Computed values

Formula; Space group; System; Theory; Ionization energy [eV]
SrAg5Se4; Immm; (100) surface, 8.4 Å film; HSE06 hybrid DFT; 4.88